4H-SiC (space group P63mc), Nb on Si's site, 4H polytype, charge -1, spin 1, on the quasi-cubic site of Si, about C3v symmetry, nucleus: Si with 4 C at 1.84 to 1.92 Å, 2.9 Å from the atom with the most spin, mean of 3 alike | HSE (remark: the isotropic part lacks core polarization) | weakest principal silicon-29 hyperfine coupling: -25.4 MHz | ²⁹Si hyperfine parameter A2 (principal values ordered by magnitude): -25.5 MHz | largest-magnitude principal value of the ²⁹Si hyperfine tensor: -27.0 MHz